According to vdW-DF2, the (100) surface of Rb5Cl4I (C2/m) (20.5 Å film) has an electron affinity of 1.98 eV.

At the HSE06 level, CsCuAs (010) (C2/m) (4.1 Å thick layer) (remark: doubtful: this k-mesh is coarse for a metal) shows an electron affinity of 2.71 eV.

At the TM level, a nanosheet of ZrTeS4 shows an electron affinity of 4.74 eV.

According to PBEsol, Ag3TeSe4 (110) (Pmn21) (11.0 Å thick layer) has an electron affinity of 4.98 eV.

At the PBEsol level, the (110) surface of BeCdSe2 (Pmc21) (13.5 Å film) shows an electron affinity of 3.90 eV.

According to HSE06, ordered Cs0.6Rb0.4I (100) (C2/m) (22.9 Å thick layer) has an electron affinity of 1.66 eV.

At the TASK level, a sheet of In2TeS (R3m) (1 layer) (remark: doubtful) shows an electron affinity of 3.98 eV.

According to HISS, a (010) film of NaGaO2 (about 7 Å thick) has an electron affinity of 2.64 eV.

At the BEEF-vdW level, ordered Hg0.25Zn0.75Te (010) (Cm) (8.7 Å thick layer) shows an electron affinity of 4.02 eV.

According to BEEF-vdW, CdSnCl6 (10-10) (R-3) (9.0 Å thick layer) has an electron affinity of 6.18 eV.

At the r2SCAN+D3(BJ) level, a nanosheet of ordered GaSe0.5S0.5 (P-3m1) (1L) (remark: doubtful) shows an electron affinity of 3.48 eV.

According to rVV10, a nanosheet of La2GeI2 (R-3m) (3-layer stack) has an electron affinity of 4.57 eV.

At the r2SCAN+rVV10 level, a nanosheet of CoTeBr (C2/m) (1L) shows an electron affinity of 4.39 eV.

At the r2SCAN level, KCaClBr2 (100) (Cmcm) (8.4 Å thick layer) shows an electron affinity of 1.94 eV.

According to LDA, ordered Hg0.25Zn0.75Se (11-20) (P3m1) (10.1 Å thick layer) has an electron affinity of 4.59 eV.

According to HLE17, NaCuC2 (110) (P4/mmm) (10.5 Å thick layer) has an electron affinity of 3.80 eV.